First-principles data

Task: estimate the PET-OMAD-S (machine-learned potential) result for ZrCoBi in F-43m, #216 (uniaxial strain ε = +0.75% along [110]).
Answer: min. optical phonon freq. at Γ (imag. as negative) 175.9 cm^-1

Task: estimate the revPBE result for Rb4PtPdC4 in P-3m1, #164 (+3% biaxial strain parallel to (0001)).
Answer: cell volume per atom 30 Å3/atom

Q: What does PBE give for gallium orthotantalate (GaTaO4) in Pmc21, #26?
A: The electron effective mass m* is 0.78 m₀.

Q: What does rSCAN give for In2BP2As in P3m1?
A: The electronic DOS in a window of about ±0.2 eV centered on the Fermi energy is 0.048 states/eV per atom.

Task: estimate the PBEsol result for SnGe2N4 in R3m, #160.
Answer: computed minimum direct energy gap 0.731 eV

Q: What does r2SCAN give for Sc4AlN5 in R-3m, #166 (+1% biaxial strain parallel to (0001))?
A: The computed Eg is 0.5 eV.

Q: What does PET-OMat-S (machine-learned potential) give for Ga2AlAs3 in Imm2 (+0.8% uniaxial strain along [010]) (remark: without LO-TO splitting)?
A: The highest phonon wavenumber at q = 0 (without LO–TO splitting) is 343 cm^-1.

Q: What does GLLB-SC give for NaAlTe2 in I4/mcm, #140?
A: The computed Eg is 2.7 eV.

Task: estimate the AM05 result for β-GaAlO3 (-3% biaxial (001) strain at constant perpendicular cell length).
Answer: electron effective mass m* 0.33 m₀

Q: What does LDA give for Mo3ReS5Se3 in P3m1, #156 (uniaxial strain ε = +1.2% along [11-20])?
A: The electronic DOS in a window of about ±0.4 eV centered on the Fermi energy is 0.303 states/eV per atom.

Task: estimate the PET-MAD-S 1.6 (machine-learned potential) result for Ag2Tl2AsCl in Pmn21, #31 (uniaxial strain ε = -1% along [001]).
Answer: elastic strain energy 0.184 meV atom⁻¹ and axial stress under uniaxial loading (tensile positive) -0.218 GPa

Task: estimate the PBEsol result for Cd3SeTe2 in P3m1 (-2.4% uniaxial strain along [0001]).
Answer: elastic strain energy 3.004 meV atom⁻¹ and axial stress under uniaxial loading (tensile positive) -1.167 GPa

Q: What does PBE give for YInAlN3 in P3m1, #156?
A: The reciprocal of the direction-averaged inverse hole effective mass is 0.682 m₀.

Q: What does PET-OMAD-S (machine-learned potential) give for Sn2Ge3Se5 in C2/m, #12 (+2% biaxial strain parallel to (001))?
A: The cell volume per atom is 24 Å3/atom.

Q: What does PBE give for Hg2BiCl in R3m, #160 (at 1 GPa)?
A: The unit cell dimension a is 4.921 angstrom, the unit cell dimension c is 20.68 angstrom, the D_calc is 7.417 g/cc, the average nearest-neighbor distance is 2.868 angstrom, the minimum first-shell coordination distance d_min of Cl is 3.003 angstrom and the longest Cl–neighbour distance in the first coordination sphere is 3.029 angstrom.

Task: estimate the r2SCAN result for CaLi5 in P6/mmm, #191.
Answer: electronic DOS in a window of about ±0.2 eV centered on the Fermi energy 0.539 states/eV per atom

Q: What does PBEsol give for HgZn3S4 in P3m1, #156 (+1.5% biaxial strain parallel to (0001))?
A: The reciprocal of the direction-averaged inverse hole effective mass is 0.348 m₀.

Task: estimate the LDA result for Ni2CoPd in P4/mmm.
Answer: electronic DOS in a window of about ±0.2 eV centered on the Fermi energy 1.166 states/eV per atom, mean Fermi speed 2.922 10⁵ m/s, spin polarisation in the vicinity of the Fermi level -64.01 % and largest on-site spin moment 1.777 μ_B

Task: estimate the PBEsol result for Ni2SSe in P-6m2, #187 (at 4.5 GPa) (remark: without LO-TO splitting).
Answer: highest phonon wavenumber at q = 0 (without LO–TO splitting) 260 cm^-1

Q: What does PBEsol give for NaTlO in P63mc, #186 (+1% biaxial strain parallel to (0001)) (remark: without LO-TO splitting)?
A: The highest phonon wavenumber at q = 0 (without LO–TO splitting) is 412 cm^-1.

Q: What does r2SCAN give for TaWSi2C4 in P3m1 (-0.8% biaxial strain in the (0001) plane)?
A: The relative change in the (0001) interplanar spacing is 0.455 %.

Q: What does TPSS give for HfSiO4 in I41/a (on the lattice of HfGeO4)?
A: The computed minimum direct energy gap is 4.870 eV.

Q: What does PBE give for high quartz (silicon dioxide)?
A: The min. optical phonon freq. at Γ (imag. as negative) is -56.74 cm^-1, the ε∞ (isotropic average) is 2.354, the zero-frequency electronic refractive index (directional average) is 1.534 and the ne − no is 0.006.
Experiment gives it a refractive index of 1.54 (high (β) quartz, at 589 nm, average over directions, high-temperature form) and a size of the birefringence of 0.0076 (high quartz (α-quartz in the source's naming), high-temperature phase, stable above 575 C). Experiment gives SiO2 (phase not stated) an electronic permittivity of 2.3 (from n squared).

Task: estimate the r2SCAN result for elemental tin (Sn) in Ia-3, #206.
Answer: electronic DOS in a window of about ±0.2 eV centered on the Fermi energy 0.218 states/eV per atom and energy relative to the P63/mmc phase 82.64 meV atom⁻¹

Q: What does PBEsol give for LiZnAuSn in F-43m, #216 (remark: without LO-TO splitting)?
A: The highest phonon wavenumber at q = 0 (without LO–TO splitting) is 276 cm^-1.

Task: estimate the PBE result for In3GaAs4 in P-43m (on the lattice of In3GaSb4).
Answer: average nearest-neighbor distance 2.782 angstrom and mean As-site bond distance (CN = 4) 2.830 angstrom

Task: estimate the PBE result for Bi2VSbO8 in I-4, #82 (constrained to the Bi2VAsO8 lattice).
Answer: reciprocal of the direction-averaged inverse hole effective mass 1.220 m₀

Q: What does r2SCAN+D3(BJ) give for GeSi4C5 in I-4m2 (+2.4% uniaxial strain along [110], other dimensions held)?
A: The elastic strain energy is 7.597 meV atom⁻¹ and the axial stress under uniaxial loading (tensile positive) is 9.577 GPa.

Q: What does PBE give for HfTiSiGe in Pmm2?
A: The electronic DOS in a window of about ±0.2 eV centered on the Fermi energy is 0.518 states/eV per atom.

Q: What does PBE give for PtCuAl4 in P4/mmm, #123?
A: The cell volume per atom is 17 Å3/atom.

Task: estimate the r2SCAN result for Sn2CGe in P-4m2.
Answer: min. optical phonon freq. at Γ (imag. as negative) 77.44 cm^-1

Q: What does HSE06@PBE give for wurtzite ZnO in P63mc (-1% uniaxial strain along [1-100])?
A: The computed Eg is 2.7 eV.
In the lab, unstrained ZnO (P63mc) shows a band gap of 3.2 eV (bulk).